Computed values

When the reaction SiMe2(NMe2)2 → C6H17N2Si* + H* (by C-H scission; SiMe2(NMe2)2 = bis(dimethylamino)dimethylsilane) on Cu(111) (clean surface) (lateral cell area: 0.88 nm²) is calculated with rev-vdW-DF2//r²SCAN+rVV10 (remark: not checked against measurements), the reaction energy (from the separated reactants to the adsorbed products, with the surface annealed) is -0.07 eV.
When the reaction SiHSiH3(g) + H* → SiH2(SiH3)* (insertion in a surface bond) at a surface Si atom that is rebonded to a step on H-terminated Si(001)-(2×1) stepped surface whose SB step edges are rebonded (4.73 nm² slab cell) is calculated with ωB97M-V//r²SCAN+rVV10 with a CCSD(T) cluster correction (remark: not checked against measurements; a structure isn't fully relaxed), the reaction energy (from the separated reactants to the product) is -2.90 eV.
We ran optB88-vdW//rev-vdW-DF2 on the reaction AlH(N(CH3)3)* → Al(N(CH3)3)* + H* on Al/Sc-terminated Al3Sc(111) (remark: this method puts whole depositions too far uphill) and found that its reaction energy (each species adsorbed separately) is -0.26 eV.
When the reaction C5H14NSi* + H2 → SiMe3(NMe2) + H* at a full inhibitor layer of (dimethylamino)trimethylsilane (bound by SiMe3(NMe2) → SiC5H14N* + ½ H2; 1.9 per nm²) on Ru(0001) (clean surface) (lateral cell area: 1.57 nm²) is calculated with rev-vdW-DF2//r²SCAN+rVV10 (remark: r2SCAN+rVV10 missed its lab check on layers' densities and losses), the reaction energy (from the separated reactants to the adsorbed products) is -0.47 eV, the reaction energy (from the separated reactants to the separated products) is 0.45 eV and the desorption energy of the gaseous product is 0.92 eV.